Simulation summary

α-GaN, complex formed by magnesium replacing gallium and a vacancy on the gallium sublattice, charge -1, spin 3/2, about C1 symmetry, nucleus: Ga with 4 N at 1.89 to 1.96 Å, 1.89 Å from the atom with the most spin
functional: DD-PBE0 on HSE06 geometries
⁶⁹Ga quadrupolar coupling constant C<sub>Q</sub>: -12.3 MHz
site spin magnetisation (Voronoi-cell integration): -0.001 electrons

monoclinic ZnGaInO<sub>4</sub> (P2/m), complex formed by nitrogen replacing oxygen and a vacancy on the indium sublattice, Ga and Zn ordered in rows, charge 0, spin 1, on the In site with 6 O at a mean 2.19 Å and the O site with 1 Ga and 3 In at a mean 2.15 Å, about C1 symmetry, nucleus: Ga with 5 O at 1.86 to 2.09 Å, 4.49 Å from the atom with the most spin
functional: DD-PBE0 on HSE06 geometries
⁶⁹Ga quadrupolar coupling constant C<sub>Q</sub>: -17.5 MHz
site spin magnetisation (Voronoi-cell integration): 0.000 electrons

monoclinic Ga<sub>2</sub>O<sub>3</sub>, oxygen self-interstitial, charge -1, spin 1/2, about Ci symmetry, nucleus: Ga with 4 O at 1.81 to 1.86 Å, 6.06 Å from the atom with the most spin, mean of 2 alike
functional: PBEsol on HSE06 geometries
remark: this charge is never the stable one
⁶⁹Ga quadrupolar coupling constant C<sub>Q</sub>: 16.2 MHz
site spin magnetisation (Voronoi-cell integration): 0.002 electrons